First-principles data

With N12, we obtain for the (110) surface of Hf3RuZn2 (space group P4/mmm) (9.1 Å film) (remark: doubtful: it includes the strain energy of another functional's geometry) a surface formation energy of 2.0 J/m^2.

With r2SCAN meta-GGA, we obtain for the (110) surface of chalcopyrite AgGaS2 (space group I-42d) (16.0 Å film) (remark: doubtful: it includes the strain energy of another functional's geometry) a surface formation energy of 0.4 J/m^2.

Calculations on the (11-20) O3-NaCoO2 surface (space group R-3m, No. 166) (4.3 Å thin film) with PET-OMat-S+D3(BJ) (machine-learned potential) yield a surface formation energy of 1.5 J/m^2.

With GGA-PBEsol, we obtain for the (010) Ba2CaIn2Sb4 surface (space group C2/m, No. 12) (5.1 Å thin film) a surface formation energy of 0.6 J/m^2.

Calculations on the (100) TiCo5 surface (space group Cmmm, No. 65) (5.2 Å thin film) with MACE-MPA-0 (machine-learned potential) yield a surface formation energy of 2.6 J/m^2.

With MACE-MPA-0 (machine-learned potential), we obtain for the (001) CaZnSn surface (space group Pnma, No. 62) (15.9 Å thin film) a surface formation energy of 0.8 J/m^2.

With MS0, we obtain for the (010) Ta2WMo2 surface (space group Fmm2, No. 42) (9.1 Å thin film) (remark: doubtful: it includes the strain energy of another functional's geometry) a surface formation energy of 2.9 J/m^2.

Calculations on the (100) SrCa2Pd2 surface (space group P4/mbm, No. 127) (15.8 Å thin film) with HSE06 hybrid DFT (remark: doubtful: it includes the strain energy of another functional's geometry) yield a surface formation energy of 0.6 J/m^2.

With r2SCAN meta-GGA, we obtain for the (100) surface of LaRh2B2N (space group I4/mmm) (3.9 Å film) a surface formation energy of 1.9 J/m^2.

With vdW-DF3-opt1, we obtain for the (110) surface of Au3Sn2Sb2 (space group C2/m) (8.1 Å film) (remark: doubtful: it includes the strain energy of another functional's geometry) a surface formation energy of 0.7 J/m^2.

With PET-OMat-S (machine-learned potential), we obtain for the (100) ordered Ga0.6Al0.4P surface (space group C2, No. 5) (8.6 Å thin film) a surface formation energy of 1.2 J/m^2.

Calculations on the (100) Ba3SiCl2 surface (space group Immm, No. 71) (11.7 Å thin film) with PET-OMAD-S+D3(BJ) (machine-learned potential) yield a surface formation energy of 0.7 J/m^2.

With r2SCAN+rVV10, we obtain for the (10-10) surface of TaW6 (space group R-3) (10.3 Å film) (remark: doubtful: it includes the strain energy of another functional's geometry) a surface formation energy of 4.0 J/m^2.

With DFT-LDA, we obtain for the (0001) In2Te surface (space group P-3m1, No. 164) (16.6 Å thin film) a surface formation energy of 0.5 J/m^2.

With BEEF-vdW, we obtain for the (101) Nb5W4Al surface (space group P4/mmm, No. 123) (12.7 Å thin film) (remark: doubtful: it includes the strain energy of another functional's geometry) a surface formation energy of 3.1 J/m^2.

With HSE06 hybrid DFT, we obtain for the (010) AuAg5Zn6 surface (space group Cmmm, No. 65) (6.6 Å thin film) (remark: doubtful: it includes the strain energy of another functional's geometry) a surface formation energy of 0.9 J/m^2.

With r2SCAN+D3(BJ)-ATM, we obtain for the (10-11) surface of AlB2-type VB2 (space group P6/mmm) (11.7 Å film) a surface formation energy of 2.5 J/m^2.

Calculations on the (100) Cd3Zn2S3Te2 surface (space group I-4m2, No. 119) (4.2 Å thin film) with HSE06 hybrid DFT yield a surface formation energy of 0.2 J/m^2.

With r2SCAN+D3(BJ), we obtain for the (110) surface of TaCuZn2 (space group P4mm) (7.9 Å film) a surface formation energy of 2.3 J/m^2.

Calculations on the (100) ZrCu2Si2 surface (space group I4/mmm, No. 139) (9.3 Å thin film) with SevenNet-0 (machine-learned potential) yield a surface formation energy of 1.5 J/m^2.

Calculations on the (110) YZr4Ru5 surface (space group P4/mmm, No. 123) (9.2 Å thin film) with BEEF-vdW (remark: doubtful: it includes the strain energy of another functional's geometry) yield a surface formation energy of 2.1 J/m^2.

With GGA-PBEsol, we obtain for the (101) Ag3Cu7 surface (space group P4/mmm, No. 123) (11.2 Å thin film) a surface formation energy of 1.6 J/m^2.

With GGA-PBEsol, we obtain for the (11-20) SrNiCuSi surface (space group R3m, No. 160) (6.1 Å thin film) a surface formation energy of 1.3 J/m^2.

Calculations on the (110) BaAu2InSn surface (space group P4/nmm, No. 129) (7.3 Å thin film) with r2SCAN meta-GGA yield a surface formation energy of 0.7 J/m^2.